In experiments on bulk CoAl (Pm-3m), the band gap is 0 eV (metallic, no gap). With HSE06 hybrid DFT, we obtain for the (11-20) surface of CoAl (P3m1) (6.7 Å film) a calculated band gap of 0.00 eV.
With HSE12s, we obtain for a sheet of TiCl3 (C2/c) (1 layer) (remark: doubtful: the cells may differ in a second way, such as a distortion that only some of them made, so their differences needn't come from the stated change) a calculated band gap of 3.36 eV.
With HSE06 hybrid DFT, we obtain for the (100) surface of K₄H₃F (I4/mmm, no. 139) (11.0 Å thick) a calculated band gap of 3.83 eV.
Calculations on the (100) surface of NaCd2InS4 (I-42m) (9.0 Å film) with DFT (PBEsol) yield a calculated band gap of 1.42 eV.
Calculations on a (110)-oriented film of MgTiCuIn (ca. 11 Å thick) with HSE06 hybrid DFT yield a calculated band gap of 0.00 eV.
Calculations on the (0001) surface of Fe2Ga3 (P-3m1) (19.5 Å film) with r2SCAN meta-GGA yield a calculated band gap of 0.00 eV.
With HSE12s+SOC, we obtain for the (100) surface of HfPdGa₂ (Pnma, no. 62) (9.8 Å thick) a calculated band gap of 0.00 eV.
Experiment gives bulk MnB (Pnma) a band gap of 0 eV (a metal, no gap). Calculations on the (001) surface of MnB (Cmcm) (17.6 Å film) with HSE06 hybrid DFT yield a calculated band gap of 0.00 eV.